At the HSE06 hybrid DFT level, the N-Mg pair (N$_\text{B}$–Mg$_\text{B}$) in hexagonal BN (at the measured lattice, charge 0, spin 1/2, about C1 symmetry, nucleus: B with 3 N at 1.43 to 1.47 Å, 2.45 Å from the atom with the most spin) (remark: in a test radical the isotropic part was over 25% off the all-electron value) shows an isotropic ¹¹B hyperfine coupling constant of -3.10 MHz and a ¹¹B anisotropic hyperfine constant b (A∥ = a + 2b) of 0.75 MHz. According to HSE06 hybrid DFT, the B-B pair (B$_\text{Si}$–B$_\text{Si}$) in hafnon (HfSiO$_4$) (charge -1, spin 1/2, about C1 symmetry, nucleus: B with 4 O at 1.44 to 1.63 Å, part of the defect, 1.63 Å from the atom with the most spin) (remark: this charge is never the stable one; in a test radical the isotropic part was over 25% off the all-electron value) has an isotropic ¹¹B hyperfine coupling constant of -13.1 MHz and a ¹¹B anisotropic hyperfine constant b (A∥ = a + 2b) of 2.82 MHz. At the DD-PBE0 on HSE06 geometries level, the vacancy-B pair (V$_\text{O}$–B$_\text{Mg}$) in MgO (charge 0, spin 1/2, about Cs symmetry, nucleus: B with 2 O at 1.50 Å and 3 Mg at 2.48 to 2.51 Å, part of the defect and with the most spin) shows an isotropic ¹¹B hyperfine coupling constant of 607 MHz, a ¹¹B anisotropic hyperfine constant b (A∥ = a + 2b) of 31.2 MHz, a ¹¹B quadrupolar coupling constant C$_Q$ of -1.73 MHz and a site spin magnetisation (Voronoi-cell integration) of 0.501 electrons. At the HSE06 hybrid DFT level, the vacancy-B pair (V$_\text{As}$–B$_\text{Ga}$) in GaAs (charge 0, spin 1/2, about Cs symmetry, nucleus: B with 3 As at 2.06 to 2.07 Å, part of the defect and with the most spin) (remark: this charge is never the stable one; in a test radical the isotropic part was over 25% off the all-electron value) shows an isotropic ¹¹B hyperfine coupling constant of 122 MHz and a ¹¹B anisotropic hyperfine constant b (A∥ = a + 2b) of 31.1 MHz.